DFT results

clean, distorted cubic TaN(100) surface, surface Ta atom (bonded to 5 N and H, and to C of the adsorbate; 0.7 Å below the adsorbate-free surface's top heavy atom; one of 2 alike) beside intact adsorbed GaMe3, coverage 0.65 per nm² / r2SCAN ΔSCF on r2SCAN+rVV10 geometries (remark: its lab check passed, but had no case like this; the thin slab distorts; the surface is metastable, as it has a lower form; the slab is probably too thin, so it may be 0.4 eV off) / tantalum 4f7/2 core-electron binding energy shift (ΔCEBE) from the same level in the substrate: -0.06 eV / Ta 4f7/2 initial-state shift vs. the substrate line: -0.14 eV / final-state component of the Ta 4f7/2 CLS (referenced to the substrate line): 0.08 eV